Q: What does r²SCAN give for BaPu(AsO4)2 (C2/m)?
A: The volume is 16.5 Å³/atom.

Q: What does r²SCAN give for MnPt5Cu2 (I4/mmm)?
A: The resistivity times mean free path along worst axis is 19.7 ×10⁻¹⁶ Ω m² and the spin polarisation of current is 33 %.

Task: estimate the HSE result for BiMn2O2(AsO4) (Pnma).
Answer: sizes of the largest moments within atomic spheres (Mn) 4.19 μB

Task: estimate the r²SCAN result for BaAg2Ga (P63/mmc).
Answer: elastic constant (C11) 87.5 GPa, elastic constant (C12) 38.1 GPa, elastic constant (C13) 21.8 GPa, elastic constant (C33) 68.9 GPa and elastic constant (C44) 10.0 GPa

Task: estimate the r²SCAN result for Na3NpS4 (P2/c).
Answer: largest spin moment within a sphere 2.39 μB

Task: estimate the r2SCAN+rVV10 result for La3AuO (Cmcm).
Answer: volume 24.9 Å³/atom

Q: What does r²SCAN give for K3RuO3 (Cmcm)?
A: The electron density of states mass is 16 m_e, the effective density of conduction states at 300 K is 1.7e+21 per cm³, the distance to the next conduction band of its spin is 0.15 eV, the hole mass is 18 m_e, the hole density of states mass is 12 m_e and the effective density of valence states at 300 K is 1.1e+21 per cm³.

Q: What does r²SCAN give for V11Cr (Cmmm)?
A: The states at the Fermi level per eV per atom of its element (V 3d) is 1.18 and the states at the Fermi level per eV per atom of its element (Cr 3d) is 0.84.

Q: What does r2SCAN+rVV10 give for Ba2CuAg3Sb4 (P-4m2)?
A: The electrons per atom (filled shells, Sb 5s) is 1.8, the band centre from the Fermi level (filled shells, Sb 5s) is -9.33 eV, the electrons per atom (filled shells, Sb 5p) is 4.1 and the band centre from the Fermi level (filled shells, Sb 5p) is -2.74 eV.

Task: estimate the r²SCAN result for Mg4Ag (I4/mmm).
Answer: width of hyperbolic range 0.00 eV and mean interband ε2 from 800 to 2500 nm 54

Task: estimate the r²SCAN result for HfOS (P213).
Answer: elastic constant (C11) 236 GPa, elastic constant (C12) 109 GPa and elastic constant (C44) 65.8 GPa

Q: What does r2SCAN+rVV10 give for vacancy-ordered double perovskite Rb2SnBr6 (Fm-3m)?
A: The electrons per atom (filled shells, Rb 4p) is 6.0, the band centre from the valence band top (filled shells, Rb 4p) is -9.32 eV, the electrons per atom (filled shells, Sn 5s) is 1.2, the band centre from the valence band top (filled shells, Sn 5s) is -7.43 eV, the electrons per atom (filled shells, Sn 5p) is 1.9 and the electrons per atom (filled shells, Br 4p) is 5.4.